{"formula": "HfO₂:Al,V (6.25 and 6.25 cat%, respectively) in the monoclinic P21/c phase", "case": "unstressed, disorder represented by a single Hf₂₈Al₂V₂O₆₄ quasirandom cell", "xc": "r2SCAN+rVV10", "remark": "not checked against measurements", "energy relative to the polar o-phase (Pca2_1) [meV per formula unit]": -37.5}
{"formula": "tetragonal (P42/nmc) HfO2 with Sc on 9.38% of the cation sites and V on 9.38% of the cation sites", "case": "stress-free, one quasi-random Hf26Sc3V3O64 cell", "xc": "r2SCAN+rVV10", "remark": "this method missed its lab check; the tetragonal cell is distorted, and is tetragonal only on average", "energy relative to the polar o-phase (Pca2_1) [meV per formula unit]": -4.6}
{"formula": "antipolar orthorhombic (Pbca) Hf0.5Zr0.5O2 with Ba on 6.25% of the cation sites and Ta on 12.5% of the cation sites", "case": "stress-free, one quasi-random Hf13Zr13Ta4Ba2O64 cell", "xc": "r2SCAN+rVV10", "remark": "not checked against measurements", "energy relative to the polar o-phase (Pca2_1) [meV per formula unit]": -19.1}
{"formula": "Li-doped monoclinic HfO₂ (P21/c) with Li on 6.25% of cation sites and charge-compensating vacancies on 4.69% of O sites", "case": "unstressed, disorder represented by a single Hf₃₀Li₂O₆₁ quasirandom cell", "xc": "r²SCAN", "remark": "not checked against measurements", "energy relative to the polar o-phase (Pca2_1) [meV per formula unit]": -55.2}
{"formula": "monoclinic (P21/c) Hf0.25Zr0.75O2 with Sr on 6.25% of the cation sites and compensating vacancies on 3.12% of the O sites", "case": "stress-free, one quasi-random Zr23Hf7Sr2O62 cell", "xc": "LDA", "remark": "not checked against measurements", "energy relative to the polar o-phase (Pca2_1) [meV per formula unit]": -18.2}
{"formula": "tetragonal Hf₀.₅Zr₀.₅O₂:La,W (P42/nmc, 6.25% La and 3.12% W relative to all cations)", "case": "unstressed, disorder represented by a single Zr₁₅Hf₁₄La₂WO₆₄ quasirandom cell", "xc": "r2SCAN+rVV10", "remark": "this method missed its lab check", "energy relative to the polar o-phase (Pca2_1) [meV per formula unit]": 16.0}
{"formula": "Tm-doped monoclinic ZrO₂ (P21/c) with Tm on 12.5% of cation sites and charge-compensating vacancies on 3.12% of O sites", "case": "unstressed, disorder represented by a single Zr₂₈Tm₄O₆₂ quasirandom cell", "xc": "LDA", "remark": "not checked against measurements", "energy relative to the polar o-phase (Pca2_1) [meV per formula unit]": -17.3}
{"formula": "antipolar orthorhombic (Pbca) Hf0.75Zr0.25O2 with Y on 12.5% of the cation sites and compensating vacancies on 3.12% of the O sites", "case": "stress-free, one quasi-random Hf21Zr7Y4O62 cell", "xc": "HSE06 on r2SCAN+rVV10 geometries", "remark": "not checked against measurements", "energy relative to the polar o-phase (Pca2_1) [meV per formula unit]": 0.2}
{"formula": "tetragonal (P42/nmc) Hf0.5Zr0.5O2 with Y on 6.25% of the cation sites and W on 3.12% of the cation sites", "case": "stress-free, one quasi-random Zr15Hf14Y2WO64 cell", "xc": "LDA", "remark": "the same calculation in r2SCAN+rVV10 missed its lab check", "energy relative to the polar o-phase (Pca2_1) [meV per formula unit]": 16.4}
{"formula": "layer-doped t-ZrO₂ (P42/nmc, Al cation fraction 6.25%, adjacent cation planes parallel to the polar phase's ac plane filled in succession, charge compensated by vacancies on 1.56% of the O sublattice)", "case": "Zr₃₀Al₂O₆₃ cell at its equilibrium lattice parameters", "xc": "PBEsol", "remark": "the same calculation in r2SCAN+rVV10 missed its lab check", "energy relative to the polar o-phase (Pca2_1) [meV per formula unit]": -21.5}
{"formula": "orthorhombic HfO₂ (Pbcn, nonpolar) doped with 6.25 cation% La and 3.12 anion% H", "case": "unstressed, disorder represented by a single Hf₃₀La₂O₆₂H₂ quasirandom cell", "xc": "HSE06 on r2SCAN+rVV10 geometries", "remark": "not checked against measurements", "energy relative to the polar o-phase (Pca2_1) [meV per formula unit]": 3.4}
{"formula": "tetragonal Hf₀.₅Zr₀.₅O₂:Ge,Ce (P42/nmc, 3.12% Ge and 3.12% Ce relative to all cations)", "case": "unstressed, disorder represented by a single Hf₁₅Zr₁₅GeCeO₆₄ quasirandom cell", "xc": "PBEsol", "remark": "the same calculation in r2SCAN+rVV10 missed its lab check", "energy relative to the polar o-phase (Pca2_1) [meV per formula unit]": 14.2}
{"formula": "Hf₀.₅Zr₀.₅O₂:Ca,Ta (6.25 and 12.5 cat%, respectively) in the monoclinic P21/c phase", "case": "unstressed, disorder represented by a single Hf₁₃Zr₁₃Ta₄Ca₂O₆₄ quasirandom cell", "xc": "HSE06 on r2SCAN+rVV10 geometries", "remark": "not checked against measurements", "energy relative to the polar o-phase (Pca2_1) [meV per formula unit]": -77.7}
{"formula": "t-phase Hf₀.₅Zr₀.₅O₂ (P42/nmc) doped with 12.5% Ta (cation-site basis) and 6.25% N (anion-site basis)", "case": "unstressed, disorder represented by a single Hf₁₄Zr₁₄Ta₄O₆₀N₄ quasirandom cell", "xc": "r2SCAN+rVV10", "remark": "this method missed its lab check", "energy relative to the polar o-phase (Pca2_1) [meV per formula unit]": 54.6}
{"formula": "non-polar orthorhombic (Pbcn) HfO2 with Al on 12.5% of the cation sites and Mo on 6.25% of the cation sites", "case": "stress-free, one quasi-random Hf26Al4Mo2O64 cell", "xc": "r2SCAN+rVV10", "remark": "not checked against measurements", "energy relative to the polar o-phase (Pca2_1) [meV per formula unit]": -18.3}
{"formula": "nonpolar orthorhombic HfO₂ (space group Pbcn) with Mg substituting 3.12% of the cations, 1.56% of the O sites vacant for charge compensation and a further 1.56% of the O sites vacant without compensation", "case": "unstressed, disorder represented by a single Hf₃₁MgO₆₂ quasirandom cell", "xc": "r²SCAN", "remark": "not checked against measurements", "energy relative to the polar o-phase (Pca2_1) [meV per formula unit]": 45.4}
{"formula": "Ba-doped monoclinic Hf₀.₂₅Zr₀.₇₅O₂ (P21/c) with Ba on 6.25% of cation sites and charge-compensating vacancies on 3.12% of O sites", "case": "unstressed, disorder represented by a single Zr₂₃Hf₇Ba₂O₆₂ quasirandom cell", "xc": "LDA", "remark": "not checked against measurements", "energy relative to the polar o-phase (Pca2_1) [meV per formula unit]": -16.1}
{"formula": "t-phase ZrO₂ (P42/nmc) doped with 6.25% Ta (cation-site basis) and 3.12% N (anion-site basis)", "case": "unstressed, disorder represented by a single Zr₃₀Ta₂O₆₂N₂ quasirandom cell", "xc": "r2SCAN+rVV10", "remark": "this method missed its lab check", "energy relative to the polar o-phase (Pca2_1) [meV per formula unit]": 28.5}
{"formula": "monoclinic (P21/c) ZrO2 with V on 3.12% of the cation sites and N on 1.56% of the anion sites", "case": "stress-free, one quasi-random Zr31VO63N cell", "xc": "PBEsol", "remark": "not checked against measurements", "energy relative to the polar o-phase (Pca2_1) [meV per formula unit]": -52.5}
{"formula": "Ba-doped monoclinic Hf₀.₂₅Zr₀.₇₅O₂ (P21/c) with Ba on 3.12% of cation sites and charge-compensating vacancies on 1.56% of O sites", "case": "unstressed, disorder represented by a single Zr₂₄Hf₇BaO₆₃ quasirandom cell", "xc": "r²SCAN", "remark": "not checked against measurements", "energy relative to the polar o-phase (Pca2_1) [meV per formula unit]": -36.7}
{"formula": "antipolar orthorhombic (Pbca) HfO2 with Sc on 6.25% of the cation sites and P on 6.25% of the cation sites", "case": "stress-free, one quasi-random Hf28Sc2P2O64 cell", "xc": "r²SCAN", "remark": "not checked against measurements", "energy relative to the polar o-phase (Pca2_1) [meV per formula unit]": 10.3}
{"formula": "tetragonal (P42/nmc) ZrO2 with Ga on 9.38% of the cation sites and V on 9.38% of the cation sites", "case": "stress-free, one quasi-random Zr26Ga3V3O64 cell", "xc": "HSE06 on r2SCAN+rVV10 geometries", "remark": "the same calculation in r2SCAN+rVV10 missed its lab check; the polar phase is strongly distorted; the tetragonal cell is distorted, and is tetragonal only on average", "energy relative to the polar o-phase (Pca2_1) [meV per formula unit]": -47.3}
{"formula": "m-phase Hf₀.₅Zr₀.₅O₂ (P21/c), Mg dopant at 3.12% of cation sites, O vacancies at 1.56% (charge-compensating) and 1.56% (uncompensated) of O sites", "case": "unstressed, disorder represented by a single Zr₁₆Hf₁₅MgO₆₂ quasirandom cell", "xc": "r2SCAN+rVV10", "remark": "not checked against measurements", "energy relative to the polar o-phase (Pca2_1) [meV per formula unit]": -30.9}
{"formula": "antipolar orthorhombic (Pbca) HfO2 with Pr on 12.5% of the cation sites and compensating vacancies on 3.12% of the O sites", "case": "stress-free, one quasi-random Hf28Pr4O62 cell", "xc": "r²SCAN", "remark": "not checked against measurements; the polar phase is strongly distorted", "energy relative to the polar o-phase (Pca2_1) [meV per formula unit]": -3.9}